First-principles data

## 4H-silicon carbide, Na atom occupying a Si lattice site (Na_Si), 4H, Si(k) site, q = -3
r2SCAN meta-GGA results
distance from Na to C (the 3 nearest C): 2.18 Å
stretching force constant between Na and C (the 3 nearest C): 6.2 eV/Å²
distance from Na to C (the 4th nearest C): 2.21 Å
stretching force constant between Na and C (the 4th nearest C): 5.6 eV/Å²